Calculations on monoclinic HfGe₄O₁₀ (space group C2/m) with r²SCAN yield a V/N of 10.6 Å³ per atom.
Calculations on monoclinic Ba₃Cu₂ScInO₅Te₂ (space group C2/m) with HSE yield a V/N of 18.9 Å³ per atom.
Calculations on trigonal BaSr₃Ni₄ (space group P3m1) with r²SCAN yield a modulus of elasticity in shear of 10 GPa and a Young's modulus (Y) of 27 GPa.
With HSE, we obtain for rhombohedral (NH₄)₆Tl₃Mg₈RuF₂₇ (space group R3̄) a computed direct band gap of 4.24 eV, a computed band gap with SOC of 4.05 eV, a theoretical density of 4.10 g cm⁻³ and a formation energy with respect to competing phases of 41 meV per atom.
Calculations on the (100) surface of Rh5IrSe8 (space group P2/m) (slab: large) with RPBE yield an Ead of H using RPBE of -0.25 eV, an Ead of S using RPBE of -0.74 eV and a RPBE adsorption energy difference E_ads(H) − E_ads(S) of 0.49 eV.
Calculations on tetragonal Na₆WSiS₈ (space group I4̄) with r²SCAN yield a theoretical density of 2.80 g cm⁻³, a formation energy with respect to competing phases of 13 meV per atom and an E_coh of 3.81 eV atom⁻¹.
Calculations on tetragonal Ti₃Re₂NiCu₃ (space group I4mm) with r²SCAN yield a V/N of 13.6 Å³ per atom.
With r²SCAN, we obtain for LaZn3N3 (space group P63/mmc) a net magnetization of 0.00 Bohr magnetons per atom.